Calculated properties

Formula; Space group; Method; Result
AlIn2Li4As; No. 12; DFT (PBEsol); "a-axis length 8.399 Å; lattice parameter b 4.448 Å; cell length c 8.264 Å; theoretical density 4.269 g/cm³; nearest-neighbor distance averaged over all atoms 2.658 Å; avg. distance from Al to its 14 NNs 3.024 Å"
Ta2Mo2SSe7; P3m1; r²SCAN+D3(BJ); "a-axis length 3.362 Å; cell length c 25.71 Å"
Sn2Ge4Se3Te3; No. 8; DFT (PBEsol); "a-axis length 7.129 Å; lattice parameter b 12.50 Å; cell length c 7.328 Å; theoretical density 6.167 g/cm³; nearest-neighbor distance averaged over all atoms 2.734 Å; conventional unit-cell parameter β 108.9 °"
W2SSeTe2; No. 156; r²SCAN+D3(BJ); "a-axis length 3.379 Å; cell length c 13.46 Å"